DFT results

At the ωB97X-D3(BJ) level, gaseous GeBr3I (name: tribromoiodogermane) shows a center-to-ligand Ge-Br separation of 2.268 Å, a distance between Ge and I of 2.454 Å, a Br–Ge–Br angle of 109 ° and a Br–Ge–I angle of 110 °.
At the PBE0-D3(BJ) level, gaseous GeBr shows a Ge-Br internuclear separation (center-ligand) of 2.321 Å, an intrinsic atomic orbital partial charge on the central germanium of 0.22 e and a q(Ge) of the central atom from Bader analysis of 0.50 e.
At the ωB97X-D3(BJ) level, gaseous GeBr4 (name: germanium tetrabromide) shows a center-to-ligand Ge-Br separation of 2.263 Å, a minimum Br-Ge-Br angle of 109 ° and a maximum Br–Ge–Br valence angle of 110 °.